Computed values

At the DFT (PBEsol) level, ZrNi6Si4 [#187] shows a resistivity at 300 K of 43.4 μΩ cm.